Formula	System	Theory	Remark	Ground-state q$_{Bader}$(C) [e]	Final-state Bader charge of C, including the core-hole charge [e]	Gain in QTAIM electron population of the adsorbate due to the core hole (exaggerates the charge transfer)	Peak-to-peak variation of the initial-state carbon 1s shift among like atoms [eV]
Ir(111) surface with a 1/4 ML (2×2) oxygen overlayer in fcc hollow sites	C atom (bonded to O and Co; one of 2 alike) of intact adsorbed Co(CO)3(NO), at a coverage of 0.98/nm²	r2SCAN on r2SCAN+rVV10 geometries	partly dissociated, with a bond stretched by over 18%; at best metastable, as a reacted form is lower	1.05	0.43	0.95	0.07